Simulation summary

ωB97M-V//ωB97X-D3(BJ) predicts that gaseous Ru(CO)(PF3) (name: carbonyl(trifluorophosphine)ruthenium) (remark: a ground state's spin is unsure) has a singlet–triplet electronic energy gap (ET − ES) of 0.11 eV. PBE0-D3(BJ)//ωB97X-D3(BJ) predicts that gaseous HfCl2Br⁻ (singlet, anion of: bromodichlorohafnium) has a singlet–triplet electronic energy gap (ET − ES) of 0.29 eV. ωB97M-V//ωB97X-D3(BJ) predicts that gaseous RuOCl2 (name: dichlorooxoruthenium) (remark: a ground state's spin is unsure) has a singlet–triplet electronic energy gap (ET − ES) of 0.16 eV. PBE0-D3(BJ)//ωB97X-D3(BJ) predicts that gaseous TaH2F2⁻ (singlet, anion of: difluorodihydridotantalum) (remark: a ground state's spin is unsure) has a singlet–triplet electronic energy gap (ET − ES) of 0.06 eV. PBE0-D3(BJ)//ωB97X-D3(BJ) predicts that gaseous ScH2⁻ (singlet, anion of: scandium dihydride) has a singlet–triplet electronic energy gap (ET − ES) of 0.14 eV. B2GP-PLYP-D3(BJ)//ωB97X-D3(BJ) gives gaseous TaFCl3⁻ (singlet, anion of: trichlorofluorotantalum) a singlet–triplet electronic energy gap (ET − ES) of 0.28 eV. ωB97M-V//ωB97X-D3(BJ) predicts that gaseous Ta(NEtMe)3 (name: tris(ethylmethylamido)tantalum) has a singlet–triplet electronic energy gap (ET − ES) of 0.21 eV. B2GP-PLYP-D3(BJ)//ωB97X-D3(BJ) gives gaseous Mo(O)Et⁺ (singlet, rearranged, cation of: ethyloxomolybdenum) (remark: a ground state's spin is unsure) a singlet–triplet electronic energy gap (ET − ES) of 0.03 eV. PBE0-D3(BJ)//ωB97X-D3(BJ) gives gaseous Ir(C2H4)(CO)⁺ (singlet, cation of: carbonyl(ethylene)iridium) a singlet–triplet electronic energy gap (ET − ES) of 0.50 eV. r2SCAN-D4//ωB97X-D3(BJ) gives gaseous CHF=CF⁺ (singlet, cation of: 1,2-difluorovinyl radical) (remark: a ground state's spin is unsure) a singlet–triplet electronic energy gap (ET − ES) of -0.05 eV. r2SCAN-D4//ωB97X-D3(BJ) gives gaseous IrF3Cl⁺ (singlet, cation of: chlorotrifluoroiridium) (remark: a ground state's spin is unsure) a singlet–triplet electronic energy gap (ET − ES) of -0.15 eV and a quintet energy relative to the singlet without ZPE or thermal corrections of -0.14 eV. B2GP-PLYP-D3(BJ)//ωB97X-D3(BJ) predicts that gaseous Ir(PMe3)⁻ (singlet, anion of: (trimethylphosphine)iridium) (remark: a ground state's spin is unsure; more diffuse functions might bind the anion more; the ion is at best metastable) has a singlet–triplet electronic energy gap (ET − ES) of 0.48 eV. r2SCAN-D4//ωB97X-D3(BJ) predicts that gaseous RuOF3⁻ (singlet, anion of: trifluorooxoruthenium) (remark: a ground state's spin is unsure) has a singlet–triplet electronic energy gap (ET − ES) of -0.15 eV and a quintet energy relative to the singlet without ZPE or thermal corrections of -0.05 eV. PBE0-D3(BJ)//ωB97X-D3(BJ) gives gaseous Pt(OH)⁻ (singlet, anion of: hydroxoplatinum) a singlet–triplet electronic energy gap (ET − ES) of 0.41 eV. B2GP-PLYP-D3(BJ)//ωB97X-D3(BJ) predicts that gaseous Ru(OAc)3⁻ (singlet, anion of: tris(acetato)ruthenium) has a singlet–triplet electronic energy gap (ET − ES) of 0.26 eV. B2GP-PLYP-D3(BJ)//ωB97X-D3(BJ) gives gaseous IrBr4⁺ (singlet, cation of: iridium tetrabromide) a singlet–triplet electronic energy gap (ET − ES) of 0.49 eV.